DFT results

| compound | symmetry | case | theory | c-axis lattice thermal conductivity at room temperature from the Boltzmann transport equation with r2SCAN+U [W/m-K] |
|---|---|---|---|---|
| BaCu2O4 | Fmmm | temperature: 300 | r2SCAN+U | 4.18 |
| Tl4TiSnO6 | P21/m, No. 11 | temperature: 300 | r2SCAN+U | 0.75 |